crystal  space group  system  method  remark  result
ordered Ga0.5Al0.5Te0.375Se0.625  P3m1, no. 156  -  r2SCAN+D3(BJ)  -  unit-cell parameter a 3.876 Å; cell length c 33.15 Å
ZrAuGa  -  (110) film, approximately 13 Å thick, with In on the outermost Ga sites  DFT-r2SCAN  -  electron work function 4.16 eV
Nb3S  Pm-3n, no. 223  -  SevenNet-l3i5 (machine-learned potential)  -  average volume per atom 16.5 Å3/atom
TiMn2Ga3  -  (100) film, about 8 Å thick ({110} on the underlying tetragonal axes), with Al for the outermost Ga  DFT-PBEsol  -  mean nearest-neighbour distance 2.592 Å; thickness between the outermost atoms 5.960 Å; distance from a substituted site to the nearest host atom in the film 2.610 Å
ScAgZrSe4  Imma, no. 74  neutral Sc vacancy (VSc), vs. pure elements, 28 atoms/cell  AM05  doubtful: it includes the strain energy of another functional's geometry  E_f 6.37 eV
(1 0 1)-oriented CaLaCo4As4 surface  P4/mmm, no. 123  d_slab = 7.4 Å  DFT-PBEsol  -  mean nearest-neighbour distance 2.397 Å; film thickness (nucleus to nucleus) 6.443 Å; minimum atomic pair distance r_min 2.212 Å
Ba2Pd6SiP  R-3m  neutral Si-on-Pd antisite, 30-atom cell  DFT-r2SCAN  -  mean outward relaxation of the nearest neighbours around the defect -0.162 Å; maximum host-atom displacement 0.295 Å
NbAu2  P6/mmm, no. 191  -  r2SCAN+SOC  -  electronic DOS in a window of about ±0.4 eV centered on the Fermi energy 0.344 states/eV per atom
Ni4Zn  -  (110) film, slab thickness ca. 12 Å, Miller indices {210} in the underlying cubic lattice, Co substitution at the outermost Ni positions  DFT-PBEsol  -  electronic DOS in a window of about ±0.2 eV centered on the Fermi energy 1.509 states/eV per atom; spin polarisation in the vicinity of the Fermi level -66.35 %; maximum spin magnetic moment on a single atom 1.851 μ_B
Pt2GaSi  P21/m  -  r2SCAN+SOC  -  average volume per atom 15.4 Å3/atom
ordered PtS0.75SeTe0.25  Cm, no. 8  neutral Se-on-S antisite defect (SeS) (site 1 of 3), 24-atom host supercell  r2SCAN+rVV10  -  mean outward relaxation of the nearest neighbours around the defect 0.036 Å; maximum host-atom displacement 0.091 Å
(0 0 1)-oriented Tl2CdGeS4 surface  I-42m, no. 121  d_slab = 16.2 Å  DFT (LDA)  doubtful: it includes the strain energy of another functional's geometry  surface energy 1.00 J/m²